DFT results

| Compound | Symmetry | Case | Theory | Remark | Result |
|---|---|---|---|---|---|
| orthorhombic Hf$_{2}$CoNi | Amm2, orthorhombic | - | DFT-r2SCAN | - | heat of formation -0.42 eV atom⁻¹ |
| orthorhombic ordered Fe$_{3}$Al$_{0.5}$Ga$_{0.5}$ | Pmmm, orthorhombic | superlattice with 3/3 periodicity | DFT-PBEsol | - | electronic DOS in a window of about ±0.4 eV centered on the Fermi energy 1.016 states/eV per atom; spin polarisation near the Fermi level -21.32 %; largest local magnetic moment (spin contribution) 2.413 Bohr magnetons |
| rhombohedral ZrTl$_{3}$Cd$_{3}$ | R$\bar{3}$m, rhombohedral | superlattice with 1/1 periodicity | PET-MAD-S 1.6 (machine-learned potential) | - | V/N 25.2 Å^3/atom |
| orthorhombic GdErB$_{3}$C$_{2}$ | Pmmm, orthorhombic | superlattice with 2/2 periodicity | SevenNet-0 (machine-learned potential) | - | K$_{0}$ 115 GPa |
| tetragonal B$_{2}$AsP | P$\bar{4}$m2, tetragonal | superlattice with 3/3 periodicity | DFT-PBEsol | - | harmonic average of the effective mass of holes over crystal directions 0.262 m_0; median optical transition energy 5.731 eV |
| CoMoAs2 | P63/mmc | - | DFT-PBEsol | - | heat of formation -0.34 eV atom⁻¹ |
| tetragonal Zr$_{2}$V$_{2}$GeSi | P4mm, tetragonal | - | DFT-r2SCAN | - | ρ$_{calc}$ 6.425 g cm⁻³; mean nearest-neighbor separation 2.620 Å; a-axis length 3.697 Å; c 7.283 Å; avg. distance from Zr to its 5 NNs 2.770 Å |
| tetragonal ordered Hf$_{0.5}$Ti$_{0.5}$Ir | P4/mmm, tetragonal | superlattice with 1/1 periodicity | SevenNet-l3i5 (machine-learned potential) | - | V/N 16.3 Å^3/atom |
| hexagonal Co$_{5}$Pd | P$\bar{6}$m2, hexagonal | - | mBEEF | - | magnetic moment per atom 1.53 μB per atom |
| ScTe | P63/mmc | - | mBEEF | - | heat of formation -1.23 eV atom⁻¹ |
| trigonal Bi2Cd2NaK | P-3m1, #164 | - | PET-OMAD-S (machine-learned potential) | - | V/N 30.7 Å^3/atom |
| trigonal Ce$_{2}$AgAuGe$_{2}$ | P3m1, trigonal | superlattice with 1/1 periodicity | DFT-HSE06 | - | magnetic moment per atom 0.34 μB per atom |
| orthorhombic Sr$_{2}$Ni$_{4}$GaGe | Pmm2, orthorhombic | superlattice with 1/1 periodicity | DFT-PBEsol | doubtful: the average over energy may be far from the value at the Fermi level itself, and can even change the other way | electronic DOS in a window of about ±0.4 eV centered on the Fermi energy 0.492 states/eV per atom |
| monoclinic SrNiPtGe | P2/m, monoclinic | superlattice with 1/1 periodicity | DFT-r2SCAN | - | ρ$_{calc}$ 8.254 g cm⁻³; mean nearest-neighbor separation 2.616 Å; a-axis length 5.836 Å; lattice parameter b 4.210 Å; c 7.329 Å; lattice angle β of the conventional cell 112.3 deg |
| monoclinic ordered Zr$_{2}$Te$_{0.5}$Se$_{0.5}$ | C2/m, monoclinic | - | DFT (LDA) | - | electronic DOS in a window of about ±0.4 eV centered on the Fermi energy 0.610 states/eV per atom |
| hexagonal Ti$_{2}$AlO | P6$_{3}$/mmc, hexagonal | - | DFT-PBEsol | - | electronic DOS in a window of about ±0.4 eV centered on the Fermi energy 0.548 states/eV per atom |